Calculated properties

With DD-RSH-CAM, we obtain for In on Ge's site in diamond-cubic Ge in Fd-3m (remark: this method missed its lab check) a highest stable charge of 0.00 e and a lowest stable charge of -1 e.
With DD-RSH-CAM, we obtain for Sn<sub>Mg</sub> in rutile MgF<sub>2</sub> in #136 a highest stable charge of 2 e and a lowest stable charge of -2 e.
With hybrid DFT (HSE06), we obtain for Cd<sub>Al</sub> in CuAu-ordered Ga<sub>0.5</sub>Al<sub>0.5</sub>As in #115 (alloy with an ordered atomic arrangement) (remark: not checked against measurements) a highest stable charge of 0.00 e and a lowest stable charge of -1 e.
With hybrid DFT (HSE06), we obtain for interstitial F in wurtzite CdS in P63mc (remark: a lower state may be missing; this method missed its lab check) a highest stable charge of 1 e and a lowest stable charge of -1 e.
Calculations on As<sub>i</sub> in β-Ga<sub>2</sub>O<sub>3</sub> in #12 with DD-RSH-CAM (remark: a lower state may be missing; this method missed its lab check) yield a highest stable charge of 5 e and a lowest stable charge of -1 e.
Calculations on Sb<sub>Ge</sub> in alpha-GeTe with hybrid DFT (HSE06) (remark: a further charge may be stable; this method missed its lab check) yield a highest stable charge of 1 e and a lowest stable charge of 0.00 e.
With hybrid DFT (HSE06), we obtain for Ti<sub>Al</sub> in monoclinic ordered In<sub>0.125</sub>Al<sub>0.875</sub>N in #8 (ordered alloy, Wyckoff position 4b, coordinated by 4 N at an average distance of 1.90 Å) (remark: this method missed its lab check) a highest stable charge of 1 e and a lowest stable charge of 0.00 e.
With DD-RSH-CAM, we obtain for Br<sub>O</sub> in wurtzite ZnO in #186 (remark: a further charge may be stable; this method missed its lab check) a highest stable charge of 1 e and a lowest stable charge of 0.00 e.
With DD-RSH-CAM, we obtain for Li<sub>Si</sub> in 3C-SiC a highest stable charge of 1 e.
Calculations on interstitial Cl in tetragonal BaTiO3 in P4mm with r2SCAN with HSE06 band edges (remark: the perfect host is probably unstable at 0 K; a lower state may be missing; the guest may have taken a host atom's site) yield a highest stable charge of 1 e and a lowest stable charge of -1 e.
With r2SCAN+rVV10 with HSE06 band edges, we obtain for interstitial Pt in h-BN in P63/mmc (remark: a lower state may be missing; a charge may not be stable) a highest stable charge of 2 e.
With r2SCAN+rVV10 with HSE06 band edges, we obtain for Cu on Ge's site in alpha-GeSe in Pnma (remark: this method missed its lab check) a highest stable charge of 0.00 e and a lowest stable charge of -1 e.
Calculations on Ga<sub>Ge</sub> in cristobalite-like GeSe<sub>2</sub> in #122 with r2SCAN+rVV10 with HSE06 band edges (remark: this method missed its lab check) yield a highest stable charge of 1 e and a lowest stable charge of -1 e.
Calculations on Cu<sub>Sc</sub> in cubic Sc<sub>2</sub>O<sub>3</sub> (Wyckoff 8a site, 6-fold coordinated by O, mean neighbour distance 2.12 Å) with hybrid DFT (HSE06) (remark: a charge may not be stable; the carriers may be the host's own; this method missed its lab check) yield a highest stable charge of 2 e.
Calculations on In<sub>Mo</sub> in 2H-MoS<sub>2</sub> in #194 with r2SCAN+rVV10 with HSE06 band edges (remark: a lower state may be missing; this method missed its lab check) yield a highest stable charge of 0.00 e.
With r2SCAN with HSE06 band edges, we obtain for In on Sr's site in cubic SrTiO3 in Pm-3m (remark: a further charge may be stable; this method missed its lab check) a highest stable charge of 1 e and a lowest stable charge of -1 e.
With DD-RSH-CAM, we obtain for Ta<sub>B</sub> in monoclinic Al<sub>7</sub>BN<sub>8</sub> in #8 (alloy with an ordered atomic arrangement) (remark: a further charge may be stable) a highest stable charge of 2 e.
Calculations on F<sub>As</sub> in ZB GaAs with DD-RSH-CAM (remark: a further charge may be stable) yield a highest stable charge of 2 e and a lowest stable charge of 0.00 e.
Calculations on V_Mo point defect in a suspended 2H-MoTe<sub>2</sub> monolayer with hybrid DFT (HSE06) yield a highest stable charge of 1 e and a lowest stable charge of -1 e.
Calculations on Cl<sub>Sb</sub> in zincblende InSb with r2SCAN+rVV10 with HSE06 band edges (remark: this method missed its lab check) yield a highest stable charge of 2 e and a lowest stable charge of 0.00 e.
With DD-RSH-CAM, we obtain for Ge on Zr's site in HfZrO4 in Cmmm (remark: the carriers may be the host's own; a charge may not be stable) a highest stable charge of 2 e.
Calculations on Cr<sub>Si</sub> in sinoite (Si<sub>2</sub>ON<sub>2</sub>) with DD-RSH-CAM (remark: a charge may not be stable; a further charge may be stable; the carriers may be the host's own; this method missed its lab check) yield a highest stable charge of 2 e.
With DD-RSH-CAM, we obtain for H<sub>i</sub> in monoclinic ordered Sc<sub>0.125</sub>Al<sub>0.875</sub>N in #8 (alloy with an ordered atomic arrangement) (remark: a lower state may be missing; this method missed its lab check) a highest stable charge of 1 e and a lowest stable charge of -1 e.
Calculations on interstitial Cl in bixbyite In2O3 in Ia-3 with hybrid DFT (HSE06) (remark: a lower state may be missing; a further charge may be stable; this method missed its lab check) yield a highest stable charge of 3 e and a lowest stable charge of -1 e.
With hybrid DFT (HSE06), we obtain for Pd<sub>W</sub> in tungstenite (WS<sub>2</sub>) in #194 a highest stable charge of 0.00 e.
With DD-RSH-CAM, we obtain for As on Zn's site in zinc-blende ZnSe in F-43m (remark: a charge may not be stable) a highest stable charge of 3 e.
With hybrid DFT (HSE06), we obtain for Sb on Y's site in cubic Y2O3 in Ia-3 (on the 8a site with 6 O neighbours at a mean 2.28 Å) a highest stable charge of 2 e and a lowest stable charge of -2 e.
Calculations on Ni<sub>i</sub> in zincblende InP in #216 with hybrid DFT (HSE06) (remark: a lower state may be missing; this method missed its lab check) yield a highest stable charge of 1 e and a lowest stable charge of 0.00 e.
Calculations on Ca<sub>Ti</sub> in anatase TiO<sub>2</sub> in #141 with DD-RSH-CAM yield a highest stable charge of 2 e and a lowest stable charge of -2 e.
Calculations on P<sub>i</sub> in rutile GeO<sub>2</sub> in #136 with r2SCAN with HSE06 band edges (remark: a lower state may be missing) yield a highest stable charge of 5 e and a lowest stable charge of 0.00 e.
With hybrid DFT (HSE06), we obtain for As<sub>O</sub> in Al<sub>2</sub>MgO<sub>4</sub> spinel in #227 (remark: a further charge may be stable; not checked against measurements) a highest stable charge of 3 e and a lowest stable charge of -1 e.
Calculations on interstitial Si in 2H-MoSe2 in P63/mmc with hybrid DFT (HSE06) (remark: a lower state may be missing; this method missed its lab check) yield a highest stable charge of 2 e.